amorphous InGaZnO4 (cooled at 3 K/ps), O atom (bonded to 2 Ga and 2 Zn; 3.01 Å from the defect) at interstitial H (charge -1; as H on metal; nearest metals In at 1.8 Å, Ga at 2.7 Å, Zn at 2.9 Å, Ga at 2.9 Å and In at 2.9 Å); r2SCAN (remark: not checked against measurements; a learned potential made the glass; usually not the lowest form at this charge; includes a lasting rearrangement of the glass; without the cell's charged background, about 0.2 eV higher per unit of positive charge; with the core hole its sign may differ); initial-state chemical shift of the O 1s binding energy from its mean in the defect-free film 0.89 eV; defect-induced initial-state shift in the O 1s binding energy of the same atom 0.07 eV